Computed values

galena (PbS) [Fm-3m, no. 225], Zr atom occupying a Pb lattice site
functional: r2SCAN+rVV10
nearest-neighbor Zr-S distance (charge state +2): 2.61 Å
distance of the Zr atom from the lattice site, charge +2: 0.01 Å